Calculated properties

crystal	space group	system	theory	remark	result	experiment
Pb₂PdO₃	Immm, #71	-	PBEsol	-	density of states within about 0.2 eV of the Fermi level 0.146 states/eV per atom; shear modulus (Hill average) 31.71 GPa; Young's modulus (Hill average) 86.53 GPa; Poisson's ratio (Hill average) 0.365; longitudinal speed of sound in a polycrystal 3.889 km/s; transverse speed of sound in a polycrystal 1.795 km/s	-
InAl4N2P3	R3m	-	vdW-DF	doubtful: it includes the strain energy of another functional's geometry	formation energy -0.65 eV/atom	-
Hf₂Ti₂NbN₅	R3̄m, #166	-1.2% (0001) biaxial strain	PET-MAD-S 1.6 (machine-learned potential)	-	volume 10.5 Å³/atom	-
Nb2Co2GaP	I-42d	-	PBEsol	-	volume 14.4 Å³/atom	-
VMo₃SSe₇	Pm, #6	-	TM	doubtful: it includes the strain energy of another functional's geometry	formation energy -0.76 eV/atom	-
Y₃Ru₂In	P4/mmm, #123	-	r2SCAN	-	lattice constant a 3.466 Å; lattice constant c 10.96 Å; density 7.365 g/cm³; mean distance to the nearest neighbour 2.987 Å; shortest distance from Y to its first shell of neighbours 2.912 Å; longest distance from Y to its first shell of neighbours 3.466 Å	-
ordered Mg₀.₂₅Cd₀.₂₅Zn₀.₅O	Pm, #6	+2% (010) biaxial strain	PBEsol	-	longest distance from Mg to its first shell of neighbours 2.019 Å; strain normal to the (010) plane -2.170 %	-
B7N3P3As	Imm2	at 12 GPa	HSE06	-	lattice constant a 2.909 Å; lattice constant b 2.916 Å; lattice constant c 28.86 Å; density 3.874 g/cm³; mean distance to the nearest neighbour 1.753 Å; shortest distance from P to its first shell of neighbours 1.845 Å	-
Ti₃WRu₃Co	P4mm, #99	-	CHGNet 0.3.0 (machine-learned potential)	-	bulk modulus 203 GPa	-
BeIn₂SiN₄	I4̄2m, #121	-	PBEsol	without LO-TO splitting	highest zone-center phonon 736 cm-1	-
HfFeNiSi2	I-4m2	-	PBEsol	-	theoretical band gap 0.00 eV	-
rhombohedral Sb₂Se₃	-	-	r2SCAN	doubtful: it includes the strain energy of another functional's geometry	formation energy -0.26 eV/atom	Sb2Se3 (Pnma): formation enthalpy = -127.7 kJ/mol, or -0.2647 eV/atom (298 K)
Nb₄Mn₃Fe	Pmmm, #47	-0.8% (010) biaxial strain	PBEsol	-	lattice constant a 3.007 Å; lattice constant b 4.315 Å; lattice constant c 8.464 Å; density 8.954 g/cm³; mean distance to the nearest neighbour 2.592 Å; shortest distance from Mn to its first shell of neighbours 2.589 Å	-
CdPtSn	F4̄3m, #216	using the MgPtSn cell parameters	PBEsol	-	elastic constant C44 28.11 GPa; Poisson's ratio (Hill average) 0.404; longitudinal speed of sound in a polycrystal 3.797 km/s; transverse speed of sound in a polycrystal 1.526 km/s; elastic Debye temperature 187.6 K	-
SrMg₂Ag₄	I4/mmm, #139	uniaxial strain ε = +2% along [110]	r2SCAN	-	energy relative to the unstrained cell 1.851 meV/atom; uniaxial stress, positive in tension 1.389 GPa	-
HgMg₂S₂Te	P3m1, #156	-	vdW-DF3-opt1	-	formation energy -0.93 eV/atom	-
ordered Mg₀.₈Cd₀.₂S₀.₆Se₀.₄	R3m, #160	-	PET-MAD-S 1.6 (machine-learned potential)	-	volume 19.3 Å³/atom	-
BaPbUCoO₆	I4̄m2, #119	-	PBEsol+SOC	-	magnetic moment 0.09 μB/atom	-
Sn₃Zn₂CdS₃Se₃	Cm, #8	-	MACE-MPA-0 (machine-learned potential)	-	formation energy -0.45 eV/atom	-
Ti₃IrPd₂Ge₂Si	Amm2, #38	-	r2SCAN	-	volume 15.1 Å³/atom	-
Ti₃P	I4̄, #82	-	HSE06	-	density of states within about 0.4 eV of the Fermi level 0.493 states/eV per atom	-
Mg6NiGa2	P-62m	-	SevenNet-l3i5 (machine-learned potential)	-	lowest optical phonon at the zone centre (negative if imaginary) 65.80 cm⁻¹	-
Cs₃AuGe₄	Pmmn, #59	-	HSE06@PBE	-	theoretical band gap 1.31 eV	-
V₅W₃Pd₄	I4mm, #107	I4mm-type order, 50% pairs of dissimilar atoms	PET-OMat-S (machine-learned potential)	-	volume 14.8 Å³/atom	-
fct FePt	-	-	PBEsol+DMFT	-	largest lasting moment of a d shell in the paramagnet 2.542 μB; largest instantaneous moment of a d shell 2.789 μB	-
Al₅N₂PAs₂	Imm2, #44	-	AM05	-	density of states within about 0.2 eV of the Fermi level 0.038 states/eV per atom	-
Co₇Ni₅	Pmm2, #25	uniaxial strain ε = +2% along [001]	PBEsol	-	volume 10.5 Å³/atom	-
FeB	P6̄m2, #187	uniaxial strain ε = +1.5% along [11̄00]	r²SCAN+rVV10	-	density of states within about 0.2 eV of the Fermi level 0.410 states/eV per atom; mean Fermi velocity 3.892 10⁵ m/s; energy relative to the unstrained cell 2.231 meV/atom; uniaxial stress, positive in tension 5.973 GPa	-
β-Sn	-	uniaxial strain ε = +2.4% along [001]	SCAN	-	density of states within about 0.2 eV of the Fermi level 0.460 states/eV per atom; mean Fermi velocity 12.76 10⁵ m/s	-
Au3Mg4	I4/mmm	+1.2% biaxial strain in the (110) plane	rMS-RPBEl	-	density of states within about 0.2 eV of the Fermi level 0.311 states/eV per atom	-
BeAg₂PbS₄	I4̄2m, #121	-	r2SCAN	-	density 5.325 g/cm³; mean distance to the nearest neighbour 2.283 Å; lattice constant a 5.385 Å; lattice constant c 12.05 Å; mean distance from the Pb site to its 4 nearest neighbours 2.568 Å	-
Zr4NbN4	I4/m	on the lattice of Ti4NbN4	r2SCAN	-	bulk modulus 504 GPa	-